Simulation summary

MgLa4Si3O13 [P6_3]; DFT-r2SCAN; a-axis lattice thermal conductivity at 300 K (r2SCAN, phonon BTE): 1.65 W/(m·K); lattice thermal conductivity along the b axis at 300 K (BTE, r2SCAN): 1.65 W/(m·K); lattice thermal conductivity along the c axis at 300 K (BTE, r2SCAN): 1.78 W/(m·K); κ-weighted median phonon MFP (r2SCAN, BTE, 300 K): 17.4 nm; κL (avg., isotopically pure, 300 K, r2SCAN-BTE): 1.71 W/(m·K); four-phonon (4ph) share of scattering among the phonons responsible for heat transport at 300 K from the Peierls–Boltzmann equation in r2SCAN: 7.4 %